trigonal GaSmGe (P3m1) by r²SCAN → mass per unit volume 7.45 g cm⁻³, decomposition energy (negative if stable) -8 meV per atom, total density of states (TDOS) at E_F 0.11 per eV per atom
ZnRuO4 (Cmmm) by r²SCAN → mass per unit volume 6.04 g cm⁻³, decomposition energy (negative if stable) 78 meV per atom, E_coh 4.28 eV per atom, total density of states (TDOS) at E_F 0.14 per eV per atom
monoclinic V₃Mg₃CuKO₁₂ (C2/c) by r2SCAN+U → K_0 106 GPa
(211)-oriented tetragonal Pt₈Zr surface (I4/mmm) by r²SCAN → work function Φ 4.99 eV
cubic Mo₂CaO₄ (Fd3̄m) by PBEsol+DMFT at 600 K → proportion of the DMFT states at the poorer bandgap edge belonging to one kind of magnetic ion 83 %
tetragonal BaLi₂Te₂ (I4/mmm) by AFQMC on cohesion (with the RPA's size correction) → atomisation energy per atom calculated with AFQMC 3.52 eV per atom, fraction of the cohesive energy due to electron correlation 32 %
Cu2CdSiSeS3 (Cm), (11-2) surface by r²SCAN → surface energy per unit area 0.53 J/m^2
hexagonal Sc₂O₂S (P6₃/mmc) by AFQMC on cohesion (against r2SCAN) → change in cohesive energy on going from DFT to auxiliary-field QMC -0.06 eV per atom
monoclinic Ba₂P₂Se₆ (P2₁/c) by HSE → calculated minimum direct band gap 3.22 eV
orthorhombic GdB (Cmcm) by r²SCAN → maximum local moment m_max 7.17 Bohr magnetons, saturation magnetisation μ_0M_s 0.00 T, abs((N_↑ − N_↓)/(N_↑ + N_↓)) at E_F 0.00 %, min(E_non-FM) − E_FM -29 meV per magnetic atom
tetragonal AlInCu₂Se₄ (I4̄) by the RPA on formation and cohesion (on r2SCAN's orbitals) → RPA cohesive energy 3.42 eV per atom
rhombohedral V₃N₂ (R3̄c) by r²SCAN → magnetic moment 0.00 μB per atom
tetragonal Zr₂₁S₈ (I4/m) by r²SCAN → V/N 19.8 A^3/atom
cubic V₄SiTe₄S₄ (F4̄3m) by r²SCAN → mass per unit volume 4.72 g cm⁻³, decomposition energy (negative if stable) 69 meV per atom, E_coh 4.19 eV per atom
tetragonal Sr₂OTe (P4/nmm) by derived from DFT (r2SCAN) → E_g (r2SCAN starting point of G0W0) 1.14 eV
monoclinic VMg₄O₅ (C2/m), start: r²SCAN by G0W0@r2SCAN → QP gap E_g from r2SCAN-based G0W0 3.48 eV, minimum spin-conserving direct band gap (r2SCAN+G0W0) 3.61 eV, CBM spin splitting (G0W0, r²SCAN starting point) 0.00 eV, exchange splitting of the valence band maximum from G₀W₀ on top of r²SCAN 0.00 eV
Sr3Zr2O7 (Cmcm) by QSGW → calculated band gap E_g 7.04 eV
monoclinic Al₃AsSe₃ (Cm) by AFQMC on cohesion (with the RPA's size correction) → atomisation energy per atom calculated with AFQMC 4.00 eV per atom, fraction of the cohesive energy due to electron correlation 37.9 %
orthorhombic VCaO₃ (Pnma) by G0W0@HSE06 → spin-conserving E_g^dir (G0W0/HSE06) 1.78 eV, CBM spin splitting ΔE_CBM (G₀W₀/HSE06) 0.00 eV, E_g (G0W0/HSE06) 1.70 eV, energy separation between spin-up and spin-down valence band maxima from one-shot GW on HSE06 0.00 eV
hexagonal AlGaTm (P6̄2m), without spin polarization by r²SCAN → V/N 19.7 A^3/atom
hexagonal CuY₃GeSe₇ (P6₃) by r²SCAN → magnetic moment 0.00 μB per atom
monoclinic YSb₃S₆ (P2₁/m) by r²SCAN → magnetic moment 0.00 μB per atom
V4O7 (P-1) by r²SCAN → mass per unit volume 4.76 g cm⁻³, decomposition energy (negative if stable) -4 meV per atom, E_coh 6.18 eV per atom, total density of states (TDOS) at E_F 0.33 per eV per atom; vs measured: cohesive energy = 6.0567 eV per atom (triclinic, 0 K)
Cu3Nb2O8 (P-1) by r²SCAN → G 54 GPa, Young's modulus 140 GPa